DFT results

PET-OMat-S (machine-learned potential) run on MoNbN2 [P3m1, trigonal] finished: bulk modulus = 328 GPa
PET-OMAD-S+D3(BJ) (machine-learned potential) run on Cd3ZnTeSe3 [Amm2] finished: bulk modulus = 56 GPa
PET-OMAD-S (machine-learned potential) run on Pd2BaPAs [P4mm, tetragonal] finished: bulk modulus = 58 GPa
GGA-PBE run on ZnMgO2 [P3m1, trigonal] finished: bulk modulus = 121 GPa
GGA-PBE run on zinc blende gallium phosphide finished: bulk modulus = 77 GPa [experiment: bulk modulus 89.3 GPa]
PET-MAD-S 1.6 (machine-learned potential) run on Sn2Si2SSe7 [P1, triclinic] finished: bulk modulus = 21 GPa
MACE-MPA-0 (machine-learned potential) run on SiGeC2 [P4/mmm] finished: bulk modulus = 186 GPa
PET-MAD-S 1.6 (machine-learned potential) run on SnCaTe2 [P4/mmm, tetragonal] finished: bulk modulus = 41 GPa
MACE-MPA-0 (machine-learned potential) run on GaIn3Sb2P2 [Amm2, orthorhombic] finished: bulk modulus = 50 GPa
GGA-PBE run on Rh6LuLaB4 [P6/mmm, hexagonal] finished: bulk modulus = 206 GPa
GGA-PBEsol run on NiRuSi2 [P2_1, monoclinic] finished: bulk modulus = 232 GPa
PET-OMat-S+D3(BJ) (machine-learned potential) run on Na4SeS5 [Cm, monoclinic] finished: bulk modulus = 30 GPa